First-principles data

Compound; Space group; Method; Shear modulus [GPa]; Young's modulus of elasticity [GPa]
HfTiAu2; P4mm; DFT-r2SCAN; 66; 172
sulvanite-type Cu3TaS4; P-43m; DFT-r2SCAN; 27; 67
GdTiNbO6; P21/c; DFT-r2SCAN; 77; 200
Fe2AsP3; Pm, #6; r²SCAN+rVV10; 159; 369
Ni3GaSb; P-6m2; r²SCAN+rVV10; 72; 190
CsBe4P3; P4/mmm, #123; DFT-r2SCAN; 45; 106
Ti6O7; Fm-3m, #225; DFT-r2SCAN; 116; 300
Ba2Pd2Zn; Immm, #71; DFT-r2SCAN; 14; 36
Mg4SnGe11Se24; R3, #146; r²SCAN+rVV10; 19; 49
Ca6Sc2O9; P-3m1, #164; DFT-r2SCAN; 68; 175
Yb3IrC4; C2/m, #12; r²SCAN+rVV10; 42; 110
Ta12S7; P2/c; DFT-r2SCAN; 71; 179
Zr3Al2N; P4132; DFT-r2SCAN; 92; 228
TaNb2B4; Immm, #71; DFT-r2SCAN; 217; 522
MgTa2O6; Pbcn, #60; DFT-r2SCAN; 84; 214
HoPdGa2; Cmcm, #63; DFT-r2SCAN; 56; 144
Na2Ca(O2)2; C2/c; DFT-r2SCAN; 24; 63
Ta4Ni2Pt3; I4/mmm, #139; DFT-r2SCAN; 44; 124
Rb2CuNbTe4; Fddd; r²SCAN+rVV10; 6; 17
TaPt27Au17B6; P3m1, #156; DFT (LDA); 52; 145
InMo3Te3; P63/m, #176; r²SCAN+rVV10; 25; 63
TiS3; P21/m; r²SCAN+D3; 28; 70
alpha-VTeO4; -; r²SCAN+D4; 33; 79
Y2MgPtW2O12; P21, #4; DFT-r2SCAN; 88; 225